Computed values

Nb-N scission by OH⁻ at an oxidized Nb nitride surface (aqueous, cluster model NbO(OH)2-NHNbO(OH)2), explicit solvation by 3 extra waters, 1 molar etchant, hydrolytic mechanism by ωB97M-V/SMD//B3LYP-D4 (remark: this method missed its lab check; the metal has fewer neighbors than in many solids, so may react far more easily than its film; the metal may hold too few waters; ωB97M-V's barriers on metals are below measured ones; forms with a further bridge, which can be much lower, were left out) => gas-phase electronic contribution to ΔG‡ at 25 °C 41.7 kJ mol⁻¹, continuum solvation component of the Gibbs free energy barrier at 25 °C -2.7 kJ mol⁻¹, ZPE contribution to ΔG‡ at 25 °C -11.7 kJ mol⁻¹, thermal contribution to the activation enthalpy (excluding zero-point energy) at 25 °C 1.9 kJ mol⁻¹, entropy correction (-TΔS) to the Gibbs activation energy at 25 °C -3.6 kJ mol⁻¹
Si-O bond rupture in the Si(CH2SiH3)(OH)2-OSiH3 model cluster by H3PO4-assisted water attack in aqueous solution, representing a low-k film or a silane monolayer, with 3 extra explicit water molecules and 1 M etchant, via an associative route by ωB97M-V/SMD//B3LYP-D4 (remark: this method missed its lab check) => gas-phase electronic contribution to ΔG‡ at 25 °C 8.5 kJ mol⁻¹, continuum solvation component of the Gibbs free energy barrier at 25 °C 13.2 kJ mol⁻¹, ZPE contribution to ΔG‡ at 25 °C 12.5 kJ mol⁻¹, thermal contribution to the activation enthalpy (excluding zero-point energy) at 25 °C -2.6 kJ mol⁻¹, entropy correction (-TΔS) to the Gibbs activation energy at 25 °C 63.5 kJ mol⁻¹
aqueous cleavage of the Ge-Ge bond of Ge(OH)2-Ge on an edge of a ten-atom cage cut from germanium and capped with H, as on a (100) face (a cluster model of germanium) by F⁻, with 3 extra explicit water molecules and 1 M etchant, via an associative route by ωB97M-V/SMD//B3LYP-D4 (remark: this method missed its lab check; ωB97M-V's barriers for Ge and SiGe are far above those from measured etch rates) => gas-phase electronic contribution to ΔG‡ at 25 °C -65.8 kJ mol⁻¹, continuum solvation component of the Gibbs free energy barrier at 25 °C 128.0 kJ mol⁻¹, ZPE contribution to ΔG‡ at 25 °C -3.0 kJ mol⁻¹, thermal contribution to the activation enthalpy (excluding zero-point energy) at 25 °C -3.8 kJ mol⁻¹, entropy correction (-TΔS) to the Gibbs activation energy at 25 °C 67.2 kJ mol⁻¹
wet-etch step in which aqueous HF2⁻ breaks the Sc-O bond of the Sc2O3 cluster model ScF2(H2O)-OSc(OH)2(H2O), explicit solvation by 3 further H2O, 1 mol dm⁻³ etchant, mechanism in which the metal first coordinates the new ligand by ωB97M-V/SMD//B3LYP-D4 (remark: this method missed its lab check; the metal has fewer neighbors than in many solids, so may react far more easily than its film; the metal may hold too few waters; ωB97M-V's barriers on metals are below measured ones; forms with a further bridge, which can be much lower, were left out) => gas-phase electronic contribution to ΔG‡ at 25 °C -30.0 kJ mol⁻¹, continuum solvation component of the Gibbs free energy barrier at 25 °C 79.6 kJ mol⁻¹, ZPE contribution to ΔG‡ at 25 °C -11.8 kJ mol⁻¹, thermal contribution to the activation enthalpy (excluding zero-point energy) at 25 °C -2.3 kJ mol⁻¹, entropy correction (-TΔS) to the Gibbs activation energy at 25 °C 3.2 kJ mol⁻¹
the aqueous cleavage of the Si-C bond of Si(OH)2F-CH2SiH3 (a cluster model of SiC or SiCO) by OH⁻ with N(CH3)4⁺, 3 further explicit waters, etchant at 1 mol/L, its parts already together, associative path by ωB97M-V/SMD//B3LYP-D4 (remark: this method missed its lab check) => gas-phase electronic contribution to ΔG‡ at 25 °C 92.1 kJ mol⁻¹, continuum solvation component of the Gibbs free energy barrier at 25 °C 22.5 kJ mol⁻¹, ZPE contribution to ΔG‡ at 25 °C -5.3 kJ mol⁻¹, thermal contribution to the activation enthalpy (excluding zero-point energy) at 25 °C -3.0 kJ mol⁻¹, entropy correction (-TΔS) to the Gibbs activation energy at 25 °C 8.2 kJ mol⁻¹
H2SO4-mediated Zr–O bond scission in the ZrO2 model cluster Zr(OH)3-OZr(OH)3 in water, 3 more waters included explicitly, 1 mol dm⁻³ etchant with its components already associated, metal first takes up the new ligand by ωB97M-V/SMD//B3LYP-D4 (remark: this method missed its lab check; the metal has fewer neighbors than in many solids, so may react far more easily than its film; the metal may hold too few waters; ωB97M-V's barriers on metals are below measured ones; forms with a further bridge, which can be much lower, were left out) => gas-phase electronic contribution to ΔG‡ at 25 °C 28.3 kJ mol⁻¹, continuum solvation component of the Gibbs free energy barrier at 25 °C 26.4 kJ mol⁻¹, ZPE contribution to ΔG‡ at 25 °C -5.8 kJ mol⁻¹, thermal contribution to the activation enthalpy (excluding zero-point energy) at 25 °C -1.6 kJ mol⁻¹, entropy correction (-TΔS) to the Gibbs activation energy at 25 °C 3.9 kJ mol⁻¹
aqueous-phase reaction of HF2⁻ with Ge(GeH3)(OH)2-GeH3 (Ge cluster model) that breaks the Ge-Ge bond, extra explicit H2O: 2, etchant: 1 mol/L, pathway: direct, no adduct by ωB97M-V/SMD//B3LYP-D4 (remark: this method missed its lab check; ωB97M-V's barriers for Ge and SiGe are far above those from measured etch rates) => gas-phase electronic contribution to ΔG‡ at 25 °C -12.6 kJ mol⁻¹, continuum solvation component of the Gibbs free energy barrier at 25 °C 97.8 kJ mol⁻¹, ZPE contribution to ΔG‡ at 25 °C -10.2 kJ mol⁻¹, thermal contribution to the activation enthalpy (excluding zero-point energy) at 25 °C 0.3 kJ mol⁻¹, entropy correction (-TΔS) to the Gibbs activation energy at 25 °C 49.4 kJ mol⁻¹
aqueous reaction of HCl with ZrF3-NH2 (a model cluster for the oxidised surface of zirconium nitride) that breaks the Zr–N bond, 3 more waters included explicitly, 1 mol dm⁻³ etchant with its components already associated, metal first takes up the new ligand by ωB97M-V/SMD//B3LYP-D4 (remark: this method missed its lab check; the metal has fewer neighbors than in many solids, so may react far more easily than its film; the metal may hold too few waters; ωB97M-V's barriers on metals are below measured ones) => gas-phase electronic contribution to ΔG‡ at 25 °C 79.7 kJ mol⁻¹, continuum solvation component of the Gibbs free energy barrier at 25 °C -24.0 kJ mol⁻¹, ZPE contribution to ΔG‡ at 25 °C -7.1 kJ mol⁻¹, thermal contribution to the activation enthalpy (excluding zero-point energy) at 25 °C 2.0 kJ mol⁻¹, entropy correction (-TΔS) to the Gibbs activation energy at 25 °C -4.9 kJ mol⁻¹